Calculated properties

vdW-DF-cx gives F substituting for O in La5Si3O (space group P63/mcm) (1 in 4) an average DOS within approximately ±0.4 eV of the Fermi level of 0.701 states/eV per atom.
vdW-DF2 predicts that Mo_Ru in O6Ru2Zn (space group P4_2/mnm) (substitution level 1/8) (remark: doubtful: it includes the strain energy of another functional's geometry) has a substitution energy of -3.87 eV.
DFT-PBEsol gives the (001) surface of Cr4AlTe8 (space group F-43m) (11.1 Å film) a WF of 4.84 eV.
DFT (r2SCAN) gives CaMg4Pd2 (space group P4_2/mnm) an average DOS within approximately ±0.4 eV of the Fermi level of 0.408 states/eV per atom.
r2SCAN+SOC predicts that FrLuS2(11-20) surface (space group R-3m) (4.0 Å thick) has an ionization potential (IP) of 5.14 eV.
hybrid DFT (HSE06) predicts that S_O (next to 2 Cu) in CuO3Y (space group Pbcm) (substitution level 1/24) has a unit cell dimension a of 3.722 angstrom, a lattice parameter b of 12.54 angstrom, a unit-cell edge length c of 5.303 angstrom, a ⟨d_NN⟩ (dopant site, 2-fold coordination) of 2.143 angstrom and a ΔV/V (per-atom volumes) of 2.921 %.
DFT-PBEsol gives Li substituting for Ni in Ni2GeO4 (space group Fd-3m) (1 in 8) a substitution energy of -2.67 eV.
DFT (r2SCAN) gives P_C (site 2 of 3) in C3Hf4N4Zr3 (space group Cm) (substitution level 1/9) a unit cell dimension a of 5.683 angstrom, a lattice parameter b of 3.279 angstrom, a unit-cell edge length c of 18.81 angstrom, a ⟨d_NN⟩ (dopant site, 6-fold coordination) of 2.476 angstrom and a ΔV/V (per-atom volumes) of 2.034 %.
DFT-PBEsol predicts that Al_Cr in B1 CrN (25% Al substitution) (remark: not the ground state) has an average DOS within approximately ±0.4 eV of the Fermi level of 0.710 states/eV per atom, a spin polarization near the Fermi level of 70.45 %, a cell spin magnetic moment of 7.535 Bohr magnetons and a maximum atom-resolved spin moment of 2.190 Bohr magnetons.
DFT (r2SCAN) gives Ni3AuInBi (space group P3m1) a unit cell dimension a of 4.444 angstrom, a unit-cell edge length c of 5.461 angstrom, a crystallographic density D_x of 12.39 g/cm3, an average nearest-neighbor distance ⟨d_NN⟩ of 2.637 angstrom and a separation of the closest pair of atoms of 2.621 angstrom.
MACE-MPA-0 (machine-learned potential) gives Li substituting for Ga in MnGaGe (space group P4/nmm) (1 in 8) a substitution energy of -0.02 eV.
DFT (LDA) gives Cd2SeTe(110) surface (space group Pmc2_1) (11.5 Å thick) an ionization potential (IP) of 5.65 eV.